{"formula": "tetragonal scandium barium tantalum oxide ScBa2TaO6", "sg": "P4/mmm", "case": "ordering with P4/mmm symmetry, 67% of pairs unlike", "xc": "SevenNet-0 (machine-learned potential)", "volume [Å³/atom]": 14.4}
{"formula": "Fe5Ni3", "sg": "C2", "case": "-1.5% uniaxial strain along [010]", "xc": "PET-OMat-S (machine-learned potential)", "energy relative to the unstrained cell [meV/atom]": 1.086, "uniaxial stress, positive in tension [GPa]": -2.053}
{"formula": "NiCuAl", "sg": "Cm", "case": "-2.4% uniaxial strain along [001]", "xc": "DFT-PBE", "density of states within about 0.2 eV of the Fermi level [states/eV per atom]": 0.500, "energy relative to the unstrained cell [meV/atom]": 2.920, "uniaxial stress, positive in tension [GPa]": -3.385}
{"formula": "tetragonal intermetallic MnFe", "sg": "P4/mmm", "xc": "LDA (VWN)", "remark": "doubtful", "density of states within about 0.2 eV of the Fermi level [states/eV per atom]": 1.535, "mean Fermi velocity [10⁵ m/s]": 3.117}
{"formula": "orthorhombic yttrium scandium indium nitride Y3ScIn2N6", "sg": "Pmmm", "xc": "PET-MAD-S 1.6 (machine-learned potential)", "volume [Å³/atom]": 13.5}
{"formula": "trigonal In4PAsSb2", "sg": "P3m1", "xc": "PET-MAD-S 1.6 (machine-learned potential)", "formation energy [eV/atom]": -0.26}
{"formula": "cubic tungsten dinitride (WN2)", "sg": "Fd-3m", "xc": "DFT-PBE", "remark": "doubtful", "hole mass (harmonic mean over directions) [m_e]": 0.353}
{"formula": "SnPbSi6", "sg": "R3m", "xc": "DFT (r2SCAN)", "remark": "without LO-TO splitting", "highest zone-center phonon frequency [cm-1]": 448}
{"formula": "cubic beryllium telluride (BeTe)", "sg": "F-43m", "xc": "DFT-PBEsol", "formation energy [eV/atom]": -0.35}
{"formula": "α-aluminum", "xc": "r²SCAN+rVV10", "remark": "doubtful", "mean Fermi velocity [10⁵ m/s]": 15.29}
{"formula": "chalcopyrite copper indium diselenide", "sg": "I-42d", "case": "pressure: 1 GPa", "xc": "hybrid DFT (HSE06)", "computed band gap [eV]": 0.66, "experimental value": "CuInSe2 (chalcopyrite, I-42d) at ambient pressure: band gap 1.0 eV (298 K)"}
{"formula": "Cd2Mg3S4Te", "sg": "R3m", "xc": "PET-OMat-S (machine-learned potential)", "bulk modulus [GPa]": 48}
{"formula": "InAl2Sb3", "sg": "Cm", "case": "Cm order with 50% unlike pairs", "xc": "DFT-PBE", "lattice constant a [Å]": 23.34, "lattice constant b [Å]": 4.505, "lattice constant c [Å]": 7.778, "density [g/cm³]": 4.599, "mean distance to the nearest neighbour [Å]": 2.720, "β of the conventional cell [°]": 109.4}
{"formula": "monoclinic W3MoGeSi7", "sg": "Cm", "xc": "DFT (r2SCAN)", "lattice constant a [Å]": 8.485, "lattice constant b [Å]": 3.226, "lattice constant c [Å]": 12.47, "density [g/cm³]": 9.313, "mean distance to the nearest neighbour [Å]": 2.592, "β of the conventional cell [°]": 106.7}
{"formula": "Hf2Ta3C5", "sg": "R-3m", "xc": "DFT-PBEsol", "formation energy [eV/atom]": -0.85}
{"formula": "cubic cesium rubidium tin bromide CsRbSnBr6", "sg": "F-43m", "xc": "PBE+D3(BJ)", "formation energy [eV/atom]": -1.49}
{"formula": "monoclinic cobalt palladium nickel germanide CoPd2NiGe4", "sg": "Pm", "case": "pressure: 9 GPa", "xc": "MACE-MPA-0 (machine-learned potential)", "volume [Å³/atom]": 14.1}
{"formula": "MoWB8", "sg": "C2/m", "case": "-1.2% uniaxial strain along [001]", "xc": "DFT-PBEsol", "volume [Å³/atom]": 8.4}
{"formula": "triclinic silica (SiO2)", "sg": "P1", "case": "(001) biaxial strain, ε = -1%", "xc": "non-SCC DFTB (tight binding)", "energy relative to the unstrained cell [meV/atom]": 0.607, "mean in-plane stress, positive in tension [GPa]": -0.556}
{"formula": "In2SbF", "case": "ultrathin sheet", "xc": "DFT-PBEsol", "remark": "doubtful", "ionization energy [eV]": 4.28}
{"formula": "MnFe2Co2", "sg": "Fmmm", "case": "-3% biaxial strain in the (001) plane", "xc": "DFT-PBE", "lattice constant a [Å]": 2.708, "lattice constant b [Å]": 3.882, "lattice constant c [Å]": 20.49, "density [g/cm³]": 8.773, "mean distance to the nearest neighbour [Å]": 2.367, "shortest distance from Mn to its first shell of neighbours [Å]": 2.367}
{"formula": "ScAlN2", "sg": "R-3m", "case": "+2% biaxial strain in the (0001) plane, other dimensions held", "xc": "DFT-PBE", "hole mass (harmonic mean over directions) [m_e]": 0.453, "energy relative to the unstrained cell [meV/atom]": 13.41, "mean in-plane stress, positive in tension [GPa]": 10.20}
{"formula": "tetragonal lead titanium tin oxide Pb2TiSnO6", "sg": "P4/mmm", "xc": "DFT-PBE", "lowest optical phonon at the zone centre (negative if imaginary) [cm⁻¹]": -231.7}
{"formula": "rhombohedral Na6CS", "sg": "R-3m", "xc": "AM05", "density of states within about 0.2 eV of the Fermi level [states/eV per atom]": 0.162}